H/Cu(110) (fcc Cu) at 8.3 H atoms/nm² after random deposition and annealing, mean of 2 samples, 108 Å² surface cell
functional: r2SCAN + Boltzmann transport
remark: this method missed its lab check; the samples are probably one ordered structure
diffuseness 1 - p of electron scattering (share of drift momentum lost, 0 if specular): 1.000
added resistivity times thickness per surface of a thick film (averaged over current directions): 13.16 μΩ cm nm
added resistivity times thickness per surface of a thick film (current along [1-10]): 12.48 μΩ cm nm
added resistivity times thickness per surface of a thick film (current along [001]): 13.83 μΩ cm nm